Simulation summary

PBEsol predicts that K2AuGaF6 (C2/m, No. 12) (remark: doubtful) has a harmonic mean of the directional hole effective masses of 7.256 m0. GLLB-SC gives Li2ZnBr2I2 (P1) (+1% uniaxial strain along [010]) a harmonic mean of the directional hole effective masses of 1.346 m0.